Calculated properties

W7Nb (space group P-4m2)
functional: PBEsol+SOC
density of states within about 0.2 eV of the Fermi level: 0.392 states/eV per atom